When YGdAs2 in R-3m is calculated with r²SCAN, the density of states within about 0.2 eV of the Fermi level is 0.073 states/eV per atom, the spin polarisation near the Fermi level is 37.13 % and the largest spin moment on one atom is 7.022 μB.
When L11 AgPt is calculated with GGA-PBEsol, the density of states within about 0.2 eV of the Fermi level is 0.394 states/eV per atom and the mean Fermi velocity is 8.419 10⁵ m/s.
We ran GGA-PBEsol on Pt2MoNb in Pmm2 and found that its density of states within about 0.2 eV of the Fermi level is 0.516 states/eV per atom and its mean Fermi velocity is 5.084 10⁵ m/s.
When Si3CGe2 in P3m1 is calculated with revPBE (remark: doubtful), the density of states within about 0.2 eV of the Fermi level is 0.129 states/eV per atom.
We ran GGA-PBE on BiSbO2Te2 in Cmmm (at 3 GPa) and found that its density of states within about 0.2 eV of the Fermi level is 0.340 states/eV per atom.
We ran GGA-PBE on WS3 in Imma and found that its density of states within about 0.2 eV of the Fermi level is 0.541 states/eV per atom.
We ran LDA on MoReTe4 in P-6m2 (at 3 GPa) and found that its density of states within about 0.2 eV of the Fermi level is 0.629 states/eV per atom.
When AgAuRh2 in P2/m is calculated with GGA-PBEsol, the density of states within about 0.2 eV of the Fermi level is 1.363 states/eV per atom and the mean Fermi velocity is 3.203 10⁵ m/s.
When TiZrSi4 in F222 (under +2.25% shear between [010] and [100]) is calculated with GGA-PBE, the density of states within about 0.2 eV of the Fermi level is 0.365 states/eV per atom, the energy relative to the unstrained cell is 2.376 meV/atom and the shear stress is 2.147 GPa.
When face-centered cubic Au is calculated with LDA, the density of states within about 0.2 eV of the Fermi level is 0.282 states/eV per atom and the mean Fermi velocity is 13.42 10⁵ m/s.
When Sn3Ga4Si in I-42m is calculated with RPBE (remark: doubtful), the density of states within about 0.2 eV of the Fermi level is 0.422 states/eV per atom.
When PbCr in P63/mmc (at the lattice parameters of CrSb) is calculated with GGA-PBE (remark: doubtful), the density of states within about 0.2 eV of the Fermi level is 1.179 states/eV per atom, the mean Fermi velocity is 2.507 10⁵ m/s and the spin polarisation near the Fermi level is -27.23 %.
We ran GGA-PBE on BiTe in Fm-3m (+1.5% (110) biaxial strain, out-of-plane dimension fixed) and found that its density of states within about 0.2 eV of the Fermi level is 0.862 states/eV per atom, its energy relative to the unstrained cell is 4.475 meV/atom and its mean in-plane stress, positive in tension is 1.391 GPa.
When TiHfN2 in P4/mmm is calculated with RPBE, the density of states within about 0.2 eV of the Fermi level is 0.439 states/eV per atom and the mean Fermi velocity is 6.953 10⁵ m/s.
When cubic ScN ([110] axis strained uniaxially by -2.4%) is calculated with GGA-PBEsol, the density of states within about 0.2 eV of the Fermi level is 0.032 states/eV per atom, the energy relative to the unstrained cell is 8.760 meV/atom and the uniaxial stress, positive in tension is -10.22 GPa.
When NiCoFe2 in Cm (at 10 GPa) is calculated with WC, the density of states within about 0.2 eV of the Fermi level is 1.000 states/eV per atom, the mean Fermi velocity is 2.475 10⁵ m/s, the spin polarisation near the Fermi level is -39.16 % and the largest spin moment on one atom is 2.477 μB.
When cubic Laves phase V2Zr is calculated with GGA-PBEsol, the density of states within about 0.2 eV of the Fermi level is 1.898 states/eV per atom.
When MoW2Ta in P2/m is calculated with r²SCAN, the density of states within about 0.2 eV of the Fermi level is 0.348 states/eV per atom and the mean Fermi velocity is 7.861 10⁵ m/s.
When orthorhombic PtSi in Pnma (+2% biaxial strain in the (001) plane) is calculated with LDA, the density of states within about 0.2 eV of the Fermi level is 0.226 states/eV per atom, the energy relative to the unstrained cell is 10.37 meV/atom and the mean in-plane stress, positive in tension is 5.499 GPa.
When HfSiCSn in Pmm2 (at the lattice parameters of PbSiCSn) is calculated with vdW-DF-cx, the density of states within about 0.2 eV of the Fermi level is 0.718 states/eV per atom and the mean Fermi velocity is 3.384 10⁵ m/s.
When Cu3Se2 in P4mm (at the lattice parameters of Cu3Te2) is calculated with LDA, the density of states within about 0.2 eV of the Fermi level is 0.634 states/eV per atom.
We ran GGA-PBEsol on PdPtGeSi in Pm ([100] axis strained uniaxially by +2.4%) and found that its density of states within about 0.2 eV of the Fermi level is 0.271 states/eV per atom, its energy relative to the unstrained cell is 3.586 meV/atom and its uniaxial stress, positive in tension is 3.191 GPa.
When ZrNbSi2 in Pmmm (at 5 GPa) is calculated with GGA-PBE, the density of states within about 0.2 eV of the Fermi level is 0.556 states/eV per atom.
When marcasite-type CoAs2 is calculated with GGA-PBEsol, the density of states within about 0.2 eV of the Fermi level is 0.343 states/eV per atom.